DFT results

ZrMnFeRh5 [#123]
functional: DFT-r2SCAN
average volume per atom: 14.3 Å³/atom